Calculated properties

DD-r2SCANH with spin-orbit coupling run on B2 Ca1 Ga2 O7 (space group #167) finished: calculated band gap = 8.17 eV
DFT (r2SCAN) run on Co1 Os3 Si4 Y2 (space group #134) finished: net magnetization = 0.00 μB per atom
r2SCAN+U run on Mg4 Ni1 O5 (space group #43) finished: net magnetization = 0.00 μB per atom
DFT (r2SCAN) run on NaCo2O4 (space group R-3m) finished: ΔEf = -1.45 eV atom⁻¹
DFT (r2SCAN) run on Al1 Ge1 Si8 Ti5 (space group #38) finished: K0 = 133 GPa
DFT (r2SCAN) run on Cu1 S2 Ti1 (space group #160) finished: ρ_calc = 4.45 g/cc, energy above the convex hull of competing phases = 77 meV atom⁻¹, E_coh = 4.72 eV atom⁻¹
hybrid DFT (HSE06) run on Al1 O8 Tl1 W2 (space group #164) finished: calculated band gap = 5.86 eV
DFT (r2SCAN) run on Li1 Pd2 Sc1 (space group #225) finished: net magnetization = 0.00 μB per atom